Simulation summary

DFT-r2SCAN run on Sn5Ge2Si3 in Imm2 finished: DOS within ~0.2 eV of E_F = 0.076 states/eV per atom
DFT-r2SCAN run on Zn4AsPN6 in Cm, (010) in-plane biaxial strain of +2%, no out-of-plane cell relaxation finished: static k value = 11.6
AM05 run on t-ZrO2 finished: theoretical direct band gap = 4.114 eV [measured: ZrO2 (tetragonal, P42/nmc): smallest direct gap 5.87 eV (film, nanostructure, 5 nm layers in Al2O3 nanolaminate, Al2O3 absorption subtracted, optical transmission and reflection)]
HISS run on MgZn3S2Te2 in C2, +1.6% uniaxial strain along [100] finished: mean atomic volume = 24.7 Å³ per atom